Calculated properties

| compound | space group | theory | result |
|---|---|---|---|
| Y2TiTaSi2 | P-4m2 | r²SCAN | heat of formation -0.69 eV/atom |
| TlTmSnBr6 | #149 | r2SCAN+rVV10 | mh (∥ ab) 2.4 m_e; hole effective mass along [001] 3.6 m_e |
| C16H20Mo6N6O22Zn | P-1 | r2SCAN+rVV10 shifted to the HSE06 gap | refractive index at 589 nm in a direction 35° from the a axis 1.93; refractive index at 589 nm in a direction 50° from the b axis 2.14; refractive index n for 589 nm light polarised at 26° to the c axis 2.24 |
| C24H26N4Ni2O16 | #2 | r2SCAN+rVV10 | electron effective mass me* (3° off the b-axis) 8.2 m_e; electron effective mass at 15° from [10−1] 30 m_e; electron effective mass at 24° from [111] 39 m_e |
| ScMo6S8 | #1 | r²SCAN | bulk elastic modulus 84 GPa |
| ScAl2Ge2 | #164 | r²SCAN | mean imaginary part of the interband dielectric function from 800 to 2500 nm 18 |
| Cs2AgClF8 | Immm | r²SCAN | Cl–F nearest-neighbor distance 1.82 Å; Ag–F nearest-neighbor distance 1.92 Å; Cs–F nearest-neighbor distance 2.90 Å |
| CaLa2Pt9 | #166 | r²SCAN | real part of the dielectric constant at a wavelength of 633 nm -4.7; imaginary part of the dielectric constant at a wavelength of 633 nm 22 |
| CoPt6Zn5 | Immm | r²SCAN | number of electrons in occupied 3d states per Co atom 7.6; normalized first moment of the occupied Co 3d projected density of states about EF -2.62 eV; number of electrons in occupied 5d states per Pt atom 9.3; normalized first moment of the occupied Pt 5d projected density of states about EF -3.39 eV; number of electrons in occupied 3d states per Zn atom 10; normalized first moment of the occupied Zn 3d projected density of states about EF -7.36 eV |
| LiCo(CO3)(PO4) | P21 | r2SCAN+U | average electron effective mass 1.30 m_e |
| ScCuAu4Al2 | #166 | r²SCAN | average Bader volume per Sc atom 10.8 Å^3; average Bader volume per Cu atom 11.0 Å^3; average Bader volume per Au atom 24.0 Å^3; average Bader volume per Al atom 7.8 Å^3 |
| Y(HCO2)3 | R3m | r²SCAN | elastic constant C11 152 GPa; elastic constant C12 80.2 GPa; elastic constant C13 55.3 GPa; elastic constant C33 140 GPa; elastic constant C44 37.1 GPa; elastic constant C14 -8.1 GPa |